Within scalar-relativistic r2SCAN, the Ni + La system (two neutral atoms in free space) (pair potential normalized to the Coulomb repulsion of the bare nuclei, lowest electronic state obtained) (remark: not checked against measurements; r2SCAN's free La atom has a configuration that isn't the lowest in CCSD(T)) is found to have a screening function (1 Å apart) of 0.00606, a screening function (1.1 Å apart) of 0.00395, a screening function (1.2 Å apart) of 0.00255, a screening function (1.3 Å apart) of 0.00161, a screening function (1.4 Å apart) of 0.000958 and a screening function (1.5 Å apart) of 0.000506. the Cr + Rb system (two neutral atoms in free space) (pair potential normalized to the Coulomb repulsion of the bare nuclei, lowest electronic state obtained) was studied in scalar-relativistic r2SCAN (remark: not checked against measurements), where its screening function (0.25 Å apart) equals 0.181, its screening function (0.3 Å apart) equals 0.144, its screening function (0.35 Å apart) equals 0.114, its screening function (0.4 Å apart) equals 0.0892, its screening function (0.45 Å apart) equals 0.0711 and its screening function (0.5 Å apart) equals 0.0580. Within scalar-relativistic r2SCAN, the Xe + Pb system (two neutral atoms in free space) (pair potential normalized to the Coulomb repulsion of the bare nuclei, lowest electronic state obtained) (remark: not checked against measurements) is found to have a screening function (0.9 Å apart) of 0.00867, a screening function (1 Å apart) of 0.00616 and a screening function (1.1 Å apart) of 0.00441. the Mg + Bi system (two neutral atoms in free space) (pair potential normalized to the Coulomb repulsion of the bare nuclei, lowest electronic state obtained) was studied in scalar-relativistic r2SCAN (remark: not checked against measurements; lacks spin-orbit coupling, which matters here), where its screening function (1.6 Å apart) equals 0.00148, its screening function (1.8 Å apart) equals 0.000782, its screening function (2 Å apart) equals 0.000362, its screening function (2.2 Å apart) equals 0.000121, its screening function (2.4 Å apart) equals -6.18e-07 and its screening function (2.6 Å apart) equals -7.52e-05. the Co + Os system (two neutral atoms in free space) (pair potential normalized to the Coulomb repulsion of the bare nuclei, lowest electronic state obtained) was studied in scalar-relativistic r2SCAN (remark: not checked against measurements), where its screening function (0.8 Å apart) equals 0.0108 and its screening function (0.9 Å apart) equals 0.00702. the Li + Rh system (two neutral atoms in free space) (pair potential normalized to the Coulomb repulsion of the bare nuclei, lowest electronic state obtained) was studied in scalar-relativistic r2SCAN (remark: not checked against measurements), where its screening function (1.4 Å apart) equals 0.00196, its screening function (1.5 Å apart) equals 0.00106, its screening function (1.6 Å apart) equals 0.000368, its screening function (1.8 Å apart) equals -0.000691 and its screening function (2 Å apart) equals -0.00145. Within scalar-relativistic r2SCAN, the Zn + Pt system (two neutral atoms in free space) (pair potential normalized to the Coulomb repulsion of the bare nuclei, lowest electronic state obtained) (remark: not checked against measurements) is found to have a screening function (0.35 Å apart) of 0.0846, a screening function (0.4 Å apart) of 0.0658, a screening function (0.45 Å apart) of 0.0521, a screening function (0.5 Å apart) of 0.0416, a screening function (0.6 Å apart) of 0.0262 and a screening function (0.7 Å apart) of 0.0167. Within scalar-relativistic r2SCAN, the O + Mo system (two neutral atoms in free space) (pair potential normalized to the Coulomb repulsion of the bare nuclei, lowest electronic state obtained) (remark: not checked against measurements) is found to have a screening function (0.15 Å apart) of 0.341, a screening function (0.2 Å apart) of 0.267, a screening function (0.25 Å apart) of 0.210, a screening function (0.3 Å apart) of 0.165, a screening function (0.35 Å apart) of 0.131 and a screening function (0.4 Å apart) of 0.105. Within scalar-relativistic r2SCAN, the Mg + As system (two neutral atoms in free space) (pair potential normalized to the Coulomb repulsion of the bare nuclei, lowest electronic state obtained) (remark: not checked against measurements) is found to have a screening function (0.5 Å apart) of 0.0701, a screening function (0.6 Å apart) of 0.0494, a screening function (0.7 Å apart) of 0.0339, a screening function (0.8 Å apart) of 0.0230, a screening function (0.9 Å apart) of 0.0160 and a screening function (1 Å apart) of 0.0114. Within scalar-relativistic r2SCAN, the Sn + Ir system (two neutral atoms in free space) (pair potential normalized to the Coulomb repulsion of the bare nuclei, lowest electronic state obtained) (remark: not checked against measurements) is found to have a screening function (0.4 Å apart) of 0.0606, a screening function (0.45 Å apart) of 0.0473, a screening function (0.5 Å apart) of 0.0377, a screening function (0.6 Å apart) of 0.0250, a screening function (0.7 Å apart) of 0.0167 and a screening function (0.8 Å apart) of 0.0113. the Ge + In system (two neutral atoms in free space) (pair potential normalized to the Coulomb repulsion of the bare nuclei, lowest electronic state obtained) was studied in scalar-relativistic r2SCAN (remark: not checked against measurements), where its screening function (1.4 Å apart) equals 0.00173, its screening function (1.5 Å apart) equals 0.00118, its screening function (1.6 Å apart) equals 0.000788, its screening function (1.8 Å apart) equals 0.000296, its screening function (2 Å apart) equals 3.66e-05 and its screening function (2.2 Å apart) equals -0.000138. the Be + F system (two neutral atoms in free space) (pair potential normalized to the Coulomb repulsion of the bare nuclei, lowest electronic state obtained) was studied in scalar-relativistic r2SCAN (remark: not checked against measurements), where its screening function (0.25 Å apart) equals 0.274, its screening function (0.3 Å apart) equals 0.221, its screening function (0.35 Å apart) equals 0.183, its screening function (0.4 Å apart) equals 0.156, its screening function (0.45 Å apart) equals 0.136 and its screening function (0.5 Å apart) equals 0.117. the Zn + In system (two neutral atoms in free space) (pair potential normalized to the Coulomb repulsion of the bare nuclei, lowest electronic state obtained) was studied in scalar-relativistic r2SCAN (remark: not checked against measurements), where its screening function (1.3 Å apart) equals 0.00261, its screening function (1.4 Å apart) equals 0.00183, its screening function (1.5 Å apart) equals 0.00129, its screening function (1.6 Å apart) equals 0.000901, its screening function (1.8 Å apart) equals 0.000422 and its screening function (2 Å apart) equals 0.000174. Within scalar-relativistic r2SCAN, the B + Se system (two neutral atoms in free space) (pair potential normalized to the Coulomb repulsion of the bare nuclei, lowest electronic state obtained) (remark: not checked against measurements) is found to have a screening function (0.1 Å apart) of 0.481, a screening function (0.125 Å apart) of 0.416, a screening function (0.15 Å apart) of 0.360, a screening function (0.2 Å apart) of 0.274, a screening function (0.25 Å apart) of 0.215 and a screening function (0.3 Å apart) of 0.175. the Br + Hg system (two neutral atoms in free space) (pair potential normalized to the Coulomb repulsion of the bare nuclei, lowest electronic state obtained) was studied in scalar-relativistic r2SCAN (remark: not checked against measurements), where its screening function (1.4 Å apart) equals 0.00140, its screening function (1.5 Å apart) equals 0.000967, its screening function (1.6 Å apart) equals 0.000655, its screening function (1.8 Å apart) equals 0.000268, its screening function (2 Å apart) equals 7.21e-05 and its screening function (2.2 Å apart) equals -2.05e-05. an isolated pair of neutral I and Xe atoms (lowest electronic state found, the interaction energy over the bare nuclei's repulsion) was studied in scalar-relativistic r2SCAN (remark: not checked against measurements), where its screening function (0.8 Å apart) equals 0.0158, its screening function (0.9 Å apart) equals 0.0115, its screening function (1 Å apart) equals 0.00841, its screening function (1.1 Å apart) equals 0.00627, its screening function (1.2 Å apart) equals 0.00476 and its screening function (1.3 Å apart) equals 0.00366. the Fe + Os system (two neutral atoms in free space) (pair potential normalized to the Coulomb repulsion of the bare nuclei, lowest electronic state obtained) was studied in scalar-relativistic r2SCAN (remark: not checked against measurements; lacks spin-orbit coupling, which matters here), where its screening function (1 Å apart) equals 0.00463, its screening function (1.1 Å apart) equals 0.00297, its screening function (1.2 Å apart) equals 0.00185, its screening function (1.3 Å apart) equals 0.00110, its screening function (1.4 Å apart) equals 0.000623 and its screening function (1.5 Å apart) equals 0.000321. Within scalar-relativistic r2SCAN, the P + Sb system (two neutral atoms in free space) (pair potential normalized to the Coulomb repulsion of the bare nuclei, lowest electronic state obtained) (remark: not checked against measurements) is found to have a screening function (0.7 Å apart) of 0.0323, a screening function (0.8 Å apart) of 0.0224, a screening function (0.9 Å apart) of 0.0158, a screening function (1 Å apart) of 0.0114, a screening function (1.1 Å apart) of 0.00832 and a screening function (1.2 Å apart) of 0.00609. Within scalar-relativistic r2SCAN, the S + Nb system (two neutral atoms in free space) (pair potential normalized to the Coulomb repulsion of the bare nuclei, lowest electronic state obtained) (remark: not checked against measurements) is found to have a screening function (1.8 Å apart) of -0.000595 and a screening function (2 Å apart) of -0.00109. Within scalar-relativistic r2SCAN, the Cr + Kr system (two neutral atoms in free space) (pair potential normalized to the Coulomb repulsion of the bare nuclei, lowest electronic state obtained) (remark: not checked against measurements) is found to have a screening function (0.6 Å apart) of 0.0398, a screening function (0.7 Å apart) of 0.0281, a screening function (0.8 Å apart) of 0.0199, a screening function (0.9 Å apart) of 0.0139, a screening function (1 Å apart) of 0.00994 and a screening function (1.1 Å apart) of 0.00722. an isolated pair of neutral Se and Y atoms (lowest electronic state found, the interaction energy over the bare nuclei's repulsion) was studied in scalar-relativistic r2SCAN (remark: not checked against measurements), where its screening function (2.2 Å apart) equals -0.000524. an isolated pair of neutral Kr and Sr atoms (lowest electronic state found, the interaction energy over the bare nuclei's repulsion) was studied in scalar-relativistic r2SCAN (remark: not checked against measurements), where its screening function (0.3 Å apart) equals 0.132, its screening function (0.35 Å apart) equals 0.104, its screening function (0.4 Å apart) equals 0.0826, its screening function (0.45 Å apart) equals 0.0672, its screening function (0.5 Å apart) equals 0.0556 and its screening function (0.6 Å apart) equals 0.0359. Within scalar-relativistic r2SCAN, the Be + Re system (two neutral atoms in free space) (pair potential normalized to the Coulomb repulsion of the bare nuclei, lowest electronic state obtained) (remark: not checked against measurements) is found to have a screening function (0.45 Å apart) of 0.0684, a screening function (0.5 Å apart) of 0.0554 and a screening function (0.6 Å apart) of 0.0374. Within scalar-relativistic r2SCAN, the In + Au system (two neutral atoms in free space) (pair potential normalized to the Coulomb repulsion of the bare nuclei, lowest electronic state obtained) (remark: not checked against measurements) is found to have a screening function (0.4 Å apart) of 0.0608, a screening function (0.45 Å apart) of 0.0476, a screening function (0.5 Å apart) of 0.0381, a screening function (0.6 Å apart) of 0.0254, a screening function (0.7 Å apart) of 0.0171 and a screening function (0.8 Å apart) of 0.0116. Within scalar-relativistic r2SCAN, the Ne + Hf system (two neutral atoms in free space) (pair potential normalized to the Coulomb repulsion of the bare nuclei, lowest electronic state obtained) (remark: not checked against measurements; lacks spin-orbit coupling, which matters here) is found to have a screening function (2.4 Å apart) of 8.75e-05, a screening function (2.6 Å apart) of 5.8e-05, a screening function (2.8 Å apart) of 4.08e-05, a screening function (3 Å apart) of 2.86e-05 and a screening function (3.25 Å apart) of 1.59e-05. the P + Hf system (two neutral atoms in free space) (pair potential normalized to the Coulomb repulsion of the bare nuclei, lowest electronic state obtained) was studied in scalar-relativistic r2SCAN (remark: not checked against measurements), where its screening function (0.6 Å apart) equals 0.0319, its screening function (0.7 Å apart) equals 0.0218 and its screening function (0.8 Å apart) equals 0.0155. Within scalar-relativistic r2SCAN, the Cu + Sn system (two neutral atoms in free space) (pair potential normalized to the Coulomb repulsion of the bare nuclei, lowest electronic state obtained) (remark: not checked against measurements) is found to have a screening function (1.3 Å apart) of 0.00238, a screening function (1.4 Å apart) of 0.00159, a screening function (1.5 Å apart) of 0.00104, a screening function (1.6 Å apart) of 0.000649, a screening function (1.8 Å apart) of 0.000154 and a screening function (2 Å apart) of -9.61e-05. Within scalar-relativistic r2SCAN, the Ag + La system (two neutral atoms in free space) (pair potential normalized to the Coulomb repulsion of the bare nuclei, lowest electronic state obtained) (remark: not checked against measurements; r2SCAN's free La atom has a configuration that isn't the lowest in CCSD(T)) is found to have a screening function (1.8 Å apart) of 0.000341, a screening function (2 Å apart) of 0.000122, a screening function (2.2 Å apart) of 1.67e-06 and a screening function (2.4 Å apart) of -7.15e-05. the F + Xe system (two neutral atoms in free space) (pair potential normalized to the Coulomb repulsion of the bare nuclei, lowest electronic state obtained) was studied in scalar-relativistic r2SCAN (remark: not checked against measurements), where its screening function (1.8 Å apart) equals 0.000260, its screening function (2 Å apart) equals -3.23e-05 and its screening function (2.2 Å apart) equals -0.000151. Within scalar-relativistic r2SCAN, the Li + Ge system (two neutral atoms in free space) (pair potential normalized to the Coulomb repulsion of the bare nuclei, lowest electronic state obtained) (remark: not checked against measurements) is found to have a screening function (0.7 Å apart) of 0.0399, a screening function (0.8 Å apart) of 0.0281, a screening function (0.9 Å apart) of 0.0202, a screening function (1 Å apart) of 0.0150, a screening function (1.1 Å apart) of 0.0113 and a screening function (1.2 Å apart) of 0.00857. the Sc + Pt system (two neutral atoms in free space) (pair potential normalized to the Coulomb repulsion of the bare nuclei, lowest electronic state obtained) was studied in scalar-relativistic r2SCAN (remark: not checked against measurements), where its screening function (0.7 Å apart) equals 0.0203, its screening function (0.8 Å apart) equals 0.0134 and its screening function (0.9 Å apart) equals 0.00894. Within scalar-relativistic r2SCAN, the Na + As system (two neutral atoms in free space) (pair potential normalized to the Coulomb repulsion of the bare nuclei, lowest electronic state obtained) (remark: not checked against measurements) is found to have a screening function (0.2 Å apart) of 0.266, a screening function (0.25 Å apart) of 0.211, a screening function (0.3 Å apart) of 0.166, a screening function (0.35 Å apart) of 0.132, a screening function (0.4 Å apart) of 0.105 and a screening function (0.45 Å apart) of 0.0852.